Calculated properties

| compound | symmetry | system | functional | E_form [eV/atom] | measured |
|---|---|---|---|---|---|
| CsCl-type HfPt | - | - | r2SCAN | -1.0 | HfPt (phase not stated): formation enthalpy = -226.7 kJ/mol, or -1.175 eV/atom (crystal structure not reported) |
| Na2NiSi11 | P42/mmc, no. 131 | spin polarisation off | HSE06 | 0.0 | - |
| LiZnTaO4 | P4322, no. 95 | - | r2SCANh | -2.6 | - |
| CsNa8Br | Amm2, no. 38 | - | optB86b-vdW | -0.3 | - |
| NiV2O6 | P21/c, no. 14 | - | r2SCANh | -2.3 | - |
| BaSr5Zn6(CN2)12 | C222, no. 21 | - | HSEsol | -0.5 | - |
| (NH4)2K10LiZn6RhF28 | P1, no. 1 | - | r2SCAN+rVV10 | -2.4 | - |
| SnCl2 | P-3m1, no. 164 | - | r2SCAN+rVV10 | -1.1 | SnCl2 (Pnma): formation enthalpy = -325.1 kJ/mol (298 K) |
| Cs2SnTe3 | C2/m, no. 12 | - | r2SCAN+rVV10 | -0.9 | - |
| BaBi3O4SeCl | P4/nmm | - | r2SCAN | -1.6 | - |
| Ba6Pb10Zr5O16S10 | I4/mmm | - | r2SCAN | -2.3 | - |
| Zn2SnSiP4 | I-4, no. 82 | - | r2SCAN | -0.3 | - |
| GaSe3 | P-1, no. 2 | - | HSE06 | -0.4 | - |
| SrCN2 | C2/m, no. 12 | - | r2SCANh | -1.0 | SrCN2 (phase not stated): formation enthalpy = -72.5 kcal/mol (298 K) |
| Mg2Zn2GaAsSe4 | R3m, no. 160 | - | r2SCAN | -1.0 | - |
| CdGaAlSiAs4 | Pc | - | r2SCANh | -0.4 | - |
| WB6O12 | R-3, no. 148 | - | r2SCAN | -2.4 | - |
| Ca2AgNi2V3O12 | I41/acd, no. 142 | - | r2SCAN+U | -2.3 | - |
| Pb7Bi4Te13 | P-1, no. 2 | - | r2SCAN+rVV10 | -0.4 | - |
| Sc3TaC3O | R3m, no. 160 | - | r2SCAN | -1.4 | - |
| Li4RhPd6P6 | Im-3m | - | r2SCAN | -0.6 | - |
| In4Te2S | Pnnm, no. 58 | - | r2SCAN+rVV10 | -0.4 | - |
| Li2Pb2O5 | C2/m, no. 12 | spin polarisation off | r2SCAN | -1.4 | - |
| LaB6 | Pm-3m, no. 221 | - | r2SCAN | -0.6 | formation enthalpy = -400 kJ/mol (cubic hexaboride) |
| CoNi2Sb3 | R-3c, no. 167 | - | LDA | -0.3 | - |
| GaP | - | - | HSE06 | -0.5 | formation enthalpy = -102 kJ/mol (cubic) |
| Pt4ZnSi3 | R3, no. 146 | - | PBEsol | -0.6 | - |
| ScMo3B8 | P6/mmm, no. 191 | - | r2SCAN | -0.5 | - |
| Ta3WO | P4/mmm, no. 123 | - | r2SCAN | -0.7 | - |
| Li5MgZnAs3 | P63mc, no. 186 | - | r2SCAN | -0.8 | - |
| Nb6IrAl | Pm-3 | - | r2SCAN | -0.4 | - |
| LiHg2AlPo4 | I-4, no. 82 | - | r2SCAN | -0.3 | - |